Simulation summary

monoclinic Bi2Gd2S3O3 in No. 8 by r²SCAN => largest local magnetic moment (spin contribution) 6.750 μ_B